Computed values

Crystal; Symmetry; Case; Theory; Remark; Result; expt.
Pd2AsSe; P21/c; (001) facet, 5.7-Å-thick slab; r²SCAN+rVV10; doubtful: the average over energy may be far from the value at the Fermi level itself, and can even change the other way; density of states within about 0.2 eV of the Fermi level 0.520 states/eV per atom; -
Mg8Ag6Sn; R-3; (11-20) facet, 8.0-Å-thick slab; DFT (r2SCAN); -; surface energy 0.81 J/m²; -
molybdenum diarsenide; C2/m; (110) facet, 6.1-Å-thick slab; DFT-PBEsol; -; surface energy 1.32 J/m²; -
TiS3; P21/m; Co substituting for Ti, 25% Co; DFT (LDA); -; "net spin moment of the cell 0.999 μB; largest spin moment on one atom 0.612 μB"; -
Ta3Mo; P21/m; (100) facet, 10.6-Å-thick slab; mBEEF; -; calculated band gap 0.00 eV; -
TiV2MoO10; P4; neutral vacant O site (Va_O) (next to 1 Mo), relative to the pure elements, supercell of 28 atoms; TM; doubtful: it includes the strain energy of another functional's geometry; formation energy 4.24 eV; -
Zr2Pt3Se10; C2/m; nanosheet, 1 ML; HSEsol+SOC; -; electron affinity 4.46 eV; -
Y3Ge2; P4/mbm; -; DFT-PBEsol; -; volume 23.6 Å³ per atom; -
Cr2AgS4; I41/amd; Hg replacing Ag (HgAg), substituted fraction x = 1/4; hybrid DFT (HSE06); -; "density of states within about 0.4 eV of the Fermi level 0.247 states/eV per atom; spin polarisation near the Fermi level 51.00 %; net spin moment of the cell 21.43 μB; largest spin moment on one atom 2.917 μB"; -
BaB2HfO6; R-3; Ti replacing Hf (TiHf), substituted fraction x = 1/4; DFT (r2SCAN); -; "lattice constant a 5.131 Å; lattice constant c 16.72 Å; mean distance from the doped site to its 6 nearest neighbours 1.966 Å; change in volume per atom -1.732 %"; -
In2Ga2S3Se3; C2; (100) facet, 4.8-Å-thick slab; hybrid DFT (HSE06); -; calculated band gap 1.48 eV; -
Ga4InAsP4; C2; -; DFT-PBEsol; -; volume 21.6 Å³ per atom; -
V8Mo4Cr; C2/m; -; hybrid DFT (HSE06); doubtful: it includes the strain energy of another functional's geometry; formation energy -0.01 eV per atom; -
Fr2AgTlI6; Fm-3m; -; SCAN+rVV10; -; density of states within about 0.4 eV of the Fermi level 0.417 states/eV per atom; -
VSn2; P6422; (0001) facet, 4.9-Å-thick slab; hybrid DFT (HSE06); -; net magnetic moment 1.17 μB per atom; -
SrAuZn2Ga; Fmm2; -; hybrid DFT (HSE06); -; density of states within about 0.4 eV of the Fermi level 0.390 states/eV per atom; -
Sc7Si2Te2; Imm2; Br replacing Te (BrTe) (7-fold site), substituted fraction x = 1/6; DFT (r2SCAN); -; substitution energy 0.41 eV; -
Co2Pd3Ni4; C2/m; (110) surface, 10.2 Å film; hybrid DFT (HSE06); -; "density of states within about 0.2 eV of the Fermi level 0.240 states/eV per atom; spin polarisation near the Fermi level -7.44 %; largest spin moment on one atom 2.392 μB"; -
CrNiP; Pnma; (001) surface, 6.7 Å film; PBEsol+DMFT; not the ground state; calculated band gap 0.00 eV; -
Ag2InAlTe4; I-4; Pb replacing In (PbIn), substituted fraction x = 1/5; r²SCAN+rVV10; -; "net spin moment of the cell 0.980 μB; largest spin moment on one atom 0.106 μB"; -
La2MnNiO6; P21/c; -; PBEsol+U; -; largest spin moment on one atom 2.937 μB; La2MnNiO6 (double perovskite): ordered moment 3 μB (ceramic, for Mn, neutron diffraction)
Sr2Cu2BiSb; C2/m; -; DFT-PBEsol; -; "density of states within about 0.4 eV of the Fermi level 0.256 states/eV per atom; shear modulus (Hill average) 33.27 GPa; Young's modulus (Hill average) 81.84 GPa; highest zone-centre vibration of the computed cell 191.7 cm⁻¹; energy of mixing from SrCuBi and SrCuSb in the P63/mmc structure 1.218 meV/atom; Poisson's ratio (Hill average) 0.230"; -
CoAl2; P4/mmm; neutral N interstitial, 24-atom cell, Al-rich; DFT (r2SCAN); -; formation energy -0.24 eV; -
copper diphosphide; P21/c; (001) facet, 13.7-Å-thick slab; DFT-PBEsol; -; ionization potential 5.30 eV; -
BaIr; R-3m; -; DFT-PBEsol; -; "lattice constant a 4.363 Å; lattice constant c 25.88 Å; density 7.697 g/cm³; mean distance to the nearest neighbour 2.885 Å; shortest distance between two atoms 2.519 Å"; -
Ta2Mo2Se7Te; Pm; -; HSE06+D3(BJ); -; density of states within about 0.4 eV of the Fermi level 0.408 states/eV per atom; -
In3Ga3N4As2; P3m1; neutral vacant In site (VIn) (site 2 of 3), 36-atom simulation cell; DFT (LDA); -; density of states within about 0.4 eV of the Fermi level 0.127 states/eV per atom; -
Cu3SbTe4; I-42m; neutral Cu-on-Sb antisite (CuSb), relative to the pure elements, supercell of 40 atoms; MACE-MPA-0 (machine-learned potential); -; formation energy 0.43 eV; -
CoPd4Ni3; P3m1; (11-20) surface, 6.6 Å film; DFT-PBEsol; -; net magnetic moment 0.66 μB per atom; -
YRuIn3; Pm-3m; Co replacing Ru (CoRu), substituted fraction x = 1/6; hybrid DFT (HSE06); doubtful; substitution energy 1.49 eV; -
Ta2Se; P4/nmm; Pb replacing Ta (PbTa) (13-fold site), substituted fraction x = 1/16; rVV10; -; density of states within about 0.4 eV of the Fermi level 0.510 states/eV per atom; -
aluminum antimonide; Cm; (010) facet, 6.4-Å-thick slab; HISS; doubtful; density of states within about 0.2 eV of the Fermi level 0.163 states/eV per atom; -